Calculated properties

[r2SCAN ΔSCF on r2SCAN+rVV10 geometries] amorphous HfO₂ with a surface OH density of 6.7 nm⁻², C atom (in a molecule with no bond to the surface; bonded to 3 C and Ru; one of 2 alike) of intact adsorbed Ru(EtCp)2, surface concentration Γ = 0.84 nm⁻² (remark: its lab check passed, but had no case like this; one small patch, and a learned potential made the glass): C 1s BE (vs. E_vac of the adsorbate-free surface, one-point calibration to experiment) = 289.29 eV